Crystal & Space group & Case & Functional & Remark & Result & observed \\
\hline
Co₂GdGe₂ & I4/mmm & +3% shear strain between [001] and [100] & PBEsol+U & - & computed electronic band gap 0.00 eV & - \\
ordered K₀.₂₅Rb₀.₇₅LiTe & I4mm & -0.5% biaxial strain in the (001) plane & PBEsol & doubtful & hole conductivity effective mass (directional harmonic mean) 0.746 m_0 & - \\
Co₁₂Ga₃Ir & P4/mmm & - & SevenNet-0 (machine-learned potential) & - & elastic stiffness constant C44 93.27 GPa; νH 0.359; longitudinal acoustic velocity (polycrystalline average) 5.128 km s⁻¹; transverse acoustic velocity vT in polycrystalline form 2.405 km s⁻¹; Debye temperature from elastic constants 356.8 K & - \\
NiAs-type AlAs & P63/mmc & +2% uniaxial strain along [0001], other dimensions held & HSEsol+SOC & - & density of states within about 0.2 eV of the Fermi energy 0.167 states/eV per atom; mean Fermi speed 6.626 10⁵ m/s; energy difference ΔE with respect to the unstrained lattice 3.638 meV/atom; uniaxial stress σ (positive in tension) 3.408 GPa & - \\
Ru7Co3 & P-6m2 & - & SOGGA & - & density of states within about 0.2 eV of the Fermi energy 0.956 states/eV per atom; spin polarisation of the electronic states near the Fermi level -6.36 %; highest spin moment of any atom 1.189 μ_B & - \\
Ta2MoCoIr2Si3 & Amm2 & - & MACE-MPA-0 (machine-learned potential) & - & heat of formation -0.64 eV/atom & - \\
ordered SnCdSe₀.₂₅S₀.₂₅Te₁.₅ & P1̄ & on the lattice of Sn4Ge4SeSTe6 & PBEsol & - & density of states within about 0.4 eV of the Fermi energy 0.201 states/eV per atom & - \\
TiCo5 & Cm & -0.75% biaxial strain in the (010) plane & PBEsol+DMFT & - & largest persistent d-electron local moment in the paramagnet 0.489 μ_B; largest instantaneous d-shell moment m_inst 1.625 μ_B; quasiparticle mass enhancement 1.749 & - \\
CSi₄Sn₃ & R3m & - & MS1 & - & computed electronic band gap 0.00 eV & - \\
AlLiScSn & Pmmm & - & HSE06 & - & computed electronic band gap 0.00 eV & - \\
AlCoCu & I4mm & - & PBEsol & - & bulk modulus B 174 GPa & - \\
Fe₄Hf₃V & P4/mmm & - & LDA & - & density of states within about 0.2 eV of the Fermi energy 0.873 states/eV per atom; spin polarisation of the electronic states near the Fermi level 22.01 %; highest spin moment of any atom 0.350 μ_B; MCA energy (positive for easy-axis anisotropy) 0.004 meV/atom; magnetocrystalline anisotropy constant K (K > 0 for an easy axis) 0.043 MJ/m³; orbital magnetic moment of the most magnetic element 0.004 μ_B & - \\
MgPt₈ & I4/mmm & - & LDA & - & density of states within about 0.2 eV of the Fermi energy 1.002 states/eV per atom & - \\
C₅H₅FBrN & P2₁/m & - & HSE06+D3 & - & lattice constant a 6.626 Å; unit-cell parameter b 6.093 Å; c-axis length 8.408 Å; mass per unit volume 1.817 g/cc; average nearest-neighbor distance 1.191 Å; cell angle beta (conventional cell) 106.5 deg & - \\
AgAlBr₃Cl & P1 & - & HSE06 & - & heat of formation -1.17 eV/atom & - \\
V2Co3NiSi6 & R3m & - & MACE-MPA-0 (machine-learned potential) & - & lowest q = 0 optical phonon frequency ν_opt (minus sign if imaginary) 64.76 1/cm & - \\
InMgRhZr & F4̄3m & - & HSEsol & - & effective mass of electrons 0.63 m_0 & - \\
AgSb₃Sr₂Zn₂ & P6₃/mmc & at 0.5 GPa & vdW-DF2 & - & volume 31.0 Å³/atom & - \\
Cu₂O & Pn3̄m & +2.25% shear strain between [110] and [001] & r2SCAN & - & computed lowest direct bandgap 0.775 eV & unstrained Cu2O (Pn-3m): band gap 2.17 eV (0 K, direct) \\
CrTa₃Zr₂ & R3̄m & +2.4% uniaxial strain along [1-100] & PET-OMAD-S (machine-learned potential) & - & volume 18.5 Å³/atom & - \\
Ti2Fe2RhPtAl2 & P-4m2 & - & PBEsol & doubtful & heat of formation -0.77 eV/atom & - \\
C₂₄H₁₄N₂O₂Se₂ & P2₁/c & - & rVV10 & - & bulk modulus B 15 GPa & - \\
ordered TaSi₀.₅Ge₀.₅ & Pmc2₁ & - & PBEsol & - & volume 15.8 Å³/atom & - \\
ordered Sc₀.₄Ga₀.₂Al₀.₄N & I4̄m2 & - & PET-OMat-S+D3(BJ) (machine-learned potential) & without LO-TO splitting & maximum zone-center phonon frequency (no LO-TO splitting) 766 1/cm & - \\